DFT results

Compound & Symmetry & Functional & Result \\
\hline
BaRh2GeP & Fmm2 & BLYP & density of states within about 0.4 eV of the Fermi energy 0.485 states/eV per atom \\
monoclinic KTlAu$_{2}$Te$_{2}$ & C2/m & DFT-PBEsol & density of states within about 0.4 eV of the Fermi energy 0.063 states/eV per atom \\
orthorhombic Sr$_{3}$Hf$_{2}$TiPt$_{6}$ & Cmmm & AM05 & density of states within about 0.4 eV of the Fermi energy 0.591 states/eV per atom \\
HfZrTaN3 & C2/c & DFT-HSE06 & density of states within about 0.4 eV of the Fermi energy 0.288 states/eV per atom; highest zone-center phonon frequency of the computed cell 592.3 cm⁻¹ \\